DFT results

paired Sc_Al and V_N at the 180° DW on (10-10) in wz-AlN, zigzag-type IDB*, q = +1, defect coordinates (0.333, 0.667, 0) and (-0.333, 0.333, 0) referred to the non-polar parent structure, defect coverage of one per 93 Å² of wall, planar wall displacement by HSE06 on r2SCAN+rVV10 geometries (remark: not checked against measurements; uncorrected for its images' field, which can attract the wall) → overall barrier to wall passage through the defect, lower-barrier direction 3.382 eV, ΔE_barrier for the DW to pass the defect, overall, harder direction 3.415 eV
Y substituting for Hf paired with an O vacancy at the 180° domain wall on (010) in polar orthorhombic (Pca2₁) HfO2, defect complex of charge +1 at (0, 0, 0) and (0.25, -0.25, 0.25) in the paraelectric parent cell, 3-coordinated O site, one per 53 Å² of wall, tetragonal pattern unreversed, polar layers unshifted, oxygen staying within its cation tetrahedron as the wall advances by r2SCAN+rVV10 (remark: not checked against measurements; the wall slides freely from some places; uncorrected for its images' field, which can attract the wall) → overall barrier to wall passage through the defect, lower-barrier direction 0.763 eV, ΔE_barrier for the DW to pass the defect, overall, harder direction 0.906 eV